Calculated properties

When SrCa2WN4 in Pmn21 is calculated with r2SCAN meta-GGA, the heat of formation is -1.2 eV/atom.
When trigonal strontium magnesium bromide SrMg2Br6 in P-31m, trigonal is calculated with r2SCAN+rVV10, the heat of formation is -1.9 eV/atom.
We ran r2SCAN meta-GGA on hexagonal calcium platinum gold boride CaPt3AuB in P6/mmm, hexagonal and found that its heat of formation is -0.8 eV/atom.
When trigonal rubidium plutonium vanadium oxide Rb3PuV2O8 in P-3m1, trigonal is calculated with r2SCAN+U, the heat of formation is -2.6 eV/atom.
We ran r2SCAN meta-GGA on monoclinic gadolinium copper sulfide GdCuS2 in P21/c, monoclinic and found that its heat of formation is -1.6 eV/atom.
We ran r2SCAN+rVV10 on tetragonal potassium yttrium tin sulfide K2Y4Sn2S11 in P4/ncc, tetragonal and found that its heat of formation is -1.7 eV/atom.
When Zr3NiCuAuAl3 in P-6 is calculated with r2SCAN meta-GGA, the heat of formation is -0.6 eV/atom.
We ran r2SCAN meta-GGA on hexagonal Ti-Co-Ga compound Ti2CoGa3 in P63/mmc, hexagonal and found that its heat of formation is -0.4 eV/atom.
When triclinic InMo6Se4S4 in P1, triclinic is calculated with r2SCAN meta-GGA, the heat of formation is -0.7 eV/atom.
We ran r2SCAN meta-GGA on HoRuSi in Pnma and found that its heat of formation is -0.9 eV/atom.
We ran r2SCAN meta-GGA on Ba4Pd2Ag in Cm and found that its heat of formation is -0.4 eV/atom.
We ran r2SCAN+rVV10 on orthorhombic strontium manganese neptunium selenide Sr2MnNpSe5 in Cmc21, orthorhombic and found that its heat of formation is -1.8 eV/atom.
When cubic rubidium lead uranium sulfide Rb4PbU3S12 in Im-3m, cubic is calculated with r2SCAN+rVV10, the heat of formation is -1.4 eV/atom.
We ran r2SCAN+U on monoclinic Sr4Ca4Mn7FeO24 in Cm, monoclinic and found that its heat of formation is -2.5 eV/atom.
We ran r2SCAN meta-GGA on Ca3Au2As in P-3m1 and found that its heat of formation is -1.0 eV/atom.
Experimentally, Ca3SiO5 (phase not stated) has a formation enthalpy of -688.1 kcal/mol (single crystal, 298 K). When monoclinic Ca3SiO5 in Cm, monoclinic is calculated with r2SCAN meta-GGA, the heat of formation is -3.2 eV/atom.
We ran r2SCAN meta-GGA on monoclinic TlIn(SeO4)2 in C2/m, monoclinic and found that its heat of formation is -1.0 eV/atom.
We ran r2SCAN+rVV10 on BaHfSe2S in P4/mmm and found that its heat of formation is -1.9 eV/atom.
We ran r2SCAN meta-GGA on orthorhombic praseodymium cobalt antimonide PrCoSb3 in Pbcm, orthorhombic and found that its heat of formation is -0.6 eV/atom.
When tetragonal calcium palladium gallium silicide Ca2Pd3GaSi4 in P-4m2, tetragonal is calculated with r2SCAN meta-GGA, the heat of formation is -0.7 eV/atom.
We ran r2SCAN+rVV10 on monoclinic barium copper protactinium selenide BaCuPaSe4 in P21/m, monoclinic and found that its heat of formation is -1.5 eV/atom.
We ran r2SCAN+rVV10 on CsCdInBr6 in P312 and found that its heat of formation is -1.2 eV/atom.
When monoclinic Hg2B12H12 in P21/c, monoclinic is calculated with r2SCAN meta-GGA, the heat of formation is -0.1 eV/atom.
When H2Te2S4 in P1 is calculated with r2SCAN+rVV10, the heat of formation is 0.0 eV/atom.